Computed values

GaMg$_{2}$CuSe$_{4}$ in I$\bar{4}$, tetragonal; the study of doping limits (r2SCAN, against HSE06's band edges); p-type doping limit above the valence-band top 0.56 eV; n-type doping limit below the conduction-band bottom 0.54 eV; lower doping limit 0.54 eV
Zn2Ge2AsP3 in C2, face: (1 1 -1), atoms: as cut; a search for surface states (r2SCAN); computed part of the gap that surface states fill 1.34 eV
Ga$_{6}$Ta$_{18}$BC$_{5}$ in C2/m, monoclinic, spin polarisation off; r²SCAN; density 14.14 g/cm³; cohesive energy 7.36 eV/atom; states at Fermi level 0.386 per eV per atom
Ag$_{2}$LiNaGe$_{2}$(011) slab in Imm2, orthorhombic; r²SCAN (remark: on the LiGe side of (011), next to Ge and Li); barrier to splitting gaseous H2 in r2SCAN 0.69 eV; barrier to splitting adsorbed H2 in r2SCAN 0.76 eV; transition-state energy for splitting H2 in r2SCAN 0.69 eV